First-principles data

- chalcopyrite magnesium silicon arsenide: r2SCAN with independent particles and HSE06's gap spread of the onset of absorption between polarisations 0.23 eV, electronic permittivity by independent particles 8.60
- ilmenite-type magnesium metastannate, gap: HSE06, wavelength: 589, thickness: 500: r2SCAN with independent particles and HSE06's gap spread of the onset of absorption between polarisations 0.01 eV, absorption coefficient at 589 nm 0.00 per μm, limiting solar efficiency of a film 500 nm thick 0.0 %, electronic permittivity by independent particles 3.40, Abbe number 41.5
- Zn2SiO4 (zinc silicate) in R-3, rhombohedral, gap: own, wavelength: 589, thickness: 500: r2SCAN with independent particles and r2SCAN's gap spread of the onset of absorption between polarisations 0.05 eV, absorption coefficient at 589 nm 0.00 per μm, limiting solar efficiency of a film 500 nm thick 0.2 %, electronic permittivity by independent particles 3.00, Abbe number 33.6
- GaScN2 in Pmc2_1, orthorhombic, gap: HSE06, wavelength: 589, thickness: 500: r2SCAN with independent particles and HSE06's gap spread of the onset of absorption between polarisations 0.59 eV, absorption coefficient at 589 nm 0.00 per μm, limiting solar efficiency of a film 500 nm thick 0.2 %, electronic permittivity by independent particles 5.54, Abbe number 21.6
- ZrHf2N4 in Cmcm, orthorhombic: r2SCAN with independent particles and HSE06's gap spread of the onset of absorption between polarisations 0.54 eV, electronic permittivity by independent particles 9.64, limiting solar efficiency of a film 500 nm thick 12.9 %, absorption coefficient at 589 nm 19.43 per μm
- MnZrO3 in R3c, gap: own, wavelength: 370, thickness: 500: r2SCAN with independent particles and r2SCAN's gap spread of the onset of absorption between polarisations 0.00 eV, absorption coefficient at 370 nm 10.73 per μm, limiting solar efficiency of a film 500 nm thick 5.6 %, electronic permittivity by independent particles 4.91, Abbe number 9.9
- CdAg2SiTe3S in Cm, monoclinic, gap: own, wavelength: 589, thickness: 500: r2SCAN with independent particles and HSEsol's gap spread of the onset of absorption between polarisations 0.46 eV, absorption coefficient at 589 nm 7.05 per μm, limiting solar efficiency of a film 500 nm thick 25.8 %, electronic permittivity by independent particles 8.07
- Sb2TeSe2 in R3m, rhombohedral: r2SCAN with independent particles and HSE06's gap spread of the onset of absorption between polarisations 0.02 eV, electronic permittivity by independent particles 35.79, limiting solar efficiency of a film 500 nm thick 12.0 %, absorption coefficient at 589 nm 91.65 per μm
- InGd3O6 in Ia-3, cubic, gap: HSE06, wavelength: 589, thickness: 500: r2SCAN with independent particles and HSE06's gap spread of the onset of absorption between polarisations 0.00 eV, absorption coefficient at 589 nm 0.00 per μm, limiting solar efficiency of a film 500 nm thick 0.3 %, electronic permittivity by independent particles 3.89, Abbe number 34.0
- AlZnAsS in R3m, rhombohedral, gap: HSE06, wavelength: 589, thickness: 500: r2SCAN+rVV10 with independent particles and HSE06's gap spread of the onset of absorption between polarisations 0.51 eV, absorption coefficient at 589 nm 0.00 per μm, limiting solar efficiency of a film 500 nm thick 7.9 %, electronic permittivity by independent particles 6.55
- ZnAlSbTe in R3m: r2SCAN+rVV10 with independent particles and HSE06's gap spread of the onset of absorption between polarisations 0.39 eV, electronic permittivity by independent particles 8.58, limiting solar efficiency of a film 500 nm thick 14.7 %, absorption coefficient at 589 nm 0.22 per μm
- V3Sr2O9 in Cc, monoclinic, gap: HSE06, wavelength: 270, thickness: 500: r2SCAN+U with independent particles and HSE06's gap spread of the onset of absorption between polarisations 0.59 eV, absorption coefficient at 270 nm 10.25 per μm, limiting solar efficiency of a film 500 nm thick 0.7 %, electronic permittivity by independent particles 4.09, Abbe number 26.3
- Ca2TiWO6 in P21/c, gap: HSE06, wavelength: 470, thickness: 500: r2SCAN+U with independent particles and HSE06's gap spread of the onset of absorption between polarisations 0.13 eV, absorption coefficient at 470 nm 0.63 per μm, limiting solar efficiency of a film 500 nm thick 10.5 %, electronic permittivity by independent particles 7.14
- Al2BaSb2O7 in R32, rhombohedral, gap: HSE06, wavelength: 589, thickness: 500: r2SCAN with independent particles and HSE06's gap spread of the onset of absorption between polarisations 0.23 eV, absorption coefficient at 589 nm 0.00 per μm, limiting solar efficiency of a film 500 nm thick 0.0 %, electronic permittivity by independent particles 3.26, Abbe number 26.6
- Cd3ZnSe4 in P-43m, gap: HSE06, wavelength: 193, thickness: 500: r2SCAN+rVV10 with independent particles and HSE06's gap spread of the onset of absorption between polarisations 0.00 eV, absorption coefficient at 193 nm 138.28 per μm, limiting solar efficiency of a film 500 nm thick 27.7 %, electronic permittivity by independent particles 6.20
- cubic scandium oxide, gap: HSE06, wavelength: 589, thickness: 500: r2SCAN with independent particles and HSE06's gap spread of the onset of absorption between polarisations 0.00 eV, absorption coefficient at 589 nm 0.00 per μm, limiting solar efficiency of a film 500 nm thick 0.0 %, electronic permittivity by independent particles 3.91, Abbe number 41.5 [measured: electronic permittivity 4 (from n squared)]
- Na3Mg2SbS6 in C2/m, gap: HSE06, wavelength: 225, thickness: 500: r2SCAN with independent particles and HSE06's gap spread of the onset of absorption between polarisations 0.13 eV, absorption coefficient at 225 nm 25.07 per μm, limiting solar efficiency of a film 500 nm thick 13.7 %, electronic permittivity by independent particles 5.20
- HgTl2SiSe4 in I-42m, tetragonal, gap: own, wavelength: 589, thickness: 500: r2SCAN with independent particles and r2SCANh's gap spread of the onset of absorption between polarisations 0.18 eV, absorption coefficient at 589 nm 0.23 per μm, limiting solar efficiency of a film 500 nm thick 14.0 %, electronic permittivity by independent particles 8.05
- chalcopyrite lithium indium diselenide in I-42d, tetragonal: r2SCAN with independent particles and HSE06's gap spread of the onset of absorption between polarisations 0.07 eV, electronic permittivity by independent particles 5.38
- RuCa3LiO6 in R-3c, rhombohedral, gap: HSE06, wavelength: 193, thickness: 500: r2SCAN with independent particles and HSE06's gap spread of the onset of absorption between polarisations 0.02 eV, absorption coefficient at 193 nm 19.99 per μm, limiting solar efficiency of a film 500 nm thick 5.6 %, electronic permittivity by independent particles 4.71, Abbe number 7.3
- MoTe2 in P63/mmc: r2SCAN with independent particles and HSE06's gap spread of the onset of absorption between polarisations 0.16 eV, electronic permittivity by independent particles 16.72, limiting solar efficiency of a film 500 nm thick 17.0 %, absorption coefficient at 589 nm 31.40 per μm [measured: electronic permittivity 8.4 (2H, along c, 77 K, derived from reflectance at 1.6 um, liquid-nitrogen temperature)]
- DySb3S6 in P2_1/m, monoclinic: r2SCAN+rVV10 with independent particles and HSE06's gap spread of the onset of absorption between polarisations 0.20 eV, electronic permittivity by independent particles 11.67, absorption coefficient at 589 nm 11.46 per μm
- Al12CdO19 in P6_3/mmc, hexagonal, gap: HSE06, wavelength: 589, thickness: 500: r2SCAN+rVV10 with independent particles and HSE06's gap spread of the onset of absorption between polarisations 0.45 eV, absorption coefficient at 589 nm 0.00 per μm, limiting solar efficiency of a film 500 nm thick 0.0 %, electronic permittivity by independent particles 3.07, Abbe number 54.1
- YAsTe in Pnma, orthorhombic, gap: own, wavelength: 589, thickness: 500: r2SCAN with independent particles and r2SCANh's gap spread of the onset of absorption between polarisations 0.33 eV, absorption coefficient at 589 nm 27.42 per μm, limiting solar efficiency of a film 500 nm thick 20.9 %, electronic permittivity by independent particles 16.45
- In3AgAs2S2 in P-4m2, tetragonal, gap: HSE06, wavelength: 589, thickness: 500: r2SCAN+rVV10 with independent particles and HSE06's gap spread of the onset of absorption between polarisations 0.21 eV, absorption coefficient at 589 nm 8.80 per μm, limiting solar efficiency of a film 500 nm thick 21.9 %, electronic permittivity by independent particles 9.14
- shcherbinaite (vanadium pentoxide): r2SCAN+U with independent particles and r2SCAN+U's gap spread of the onset of absorption between polarisations 0.10 eV, electronic permittivity by independent particles 5.67, absorption coefficient at 589 nm 0.00 per μm [measured: electronic permittivity 4]
- MoLi2Br6 in R-3, rhombohedral: r2SCAN+U+rVV10 with independent particles and r2SCAN+U+rVV10's gap spread of the onset of absorption between polarisations 0.17 eV, electronic permittivity by independent particles 5.83
- V2HfO6 in C2/m, monoclinic: r2SCAN+U with independent particles and r2SCAN+U's gap spread of the onset of absorption between polarisations 0.51 eV, electronic permittivity by independent particles 4.87, absorption coefficient at 589 nm 4.70 per μm, limiting solar efficiency of a film 30 nm thick 5.1 %
- Sb8Se3S9 in P-1, triclinic: r2SCAN with independent particles and HSE06's gap spread of the onset of absorption between polarisations 0.17 eV, electronic permittivity by independent particles 13.79, limiting solar efficiency of a film 500 nm thick 27.2 %, absorption coefficient at 589 nm 11.07 per μm
- ThTi2O6 (thorium titanate) in C2/c, monoclinic, gap: HSE06, wavelength: 589, thickness: 500: r2SCAN with independent particles and HSE06's gap spread of the onset of absorption between polarisations 0.04 eV, absorption coefficient at 589 nm 0.00 per μm, limiting solar efficiency of a film 500 nm thick 0.0 %, electronic permittivity by independent particles 4.76, Abbe number 28.8
- Tl2SeBr4 in I4/mmm, gap: HSE06, wavelength: 589, thickness: 500: r2SCAN with independent particles and HSE06's gap spread of the onset of absorption between polarisations 0.73 eV, absorption coefficient at 589 nm 0.00 per μm, limiting solar efficiency of a film 500 nm thick 2.4 %, electronic permittivity by independent particles 5.07
- Sc2S3 (scandium(III) sulfide) in Fddd, orthorhombic, gap: G0W0, wavelength: 589, thickness: 500: r2SCAN with independent particles and G0W0's gap spread of the onset of absorption between polarisations 0.34 eV, absorption coefficient at 589 nm 0.00 per μm, limiting solar efficiency of a film 500 nm thick 2.3 %, electronic permittivity by independent particles 6.35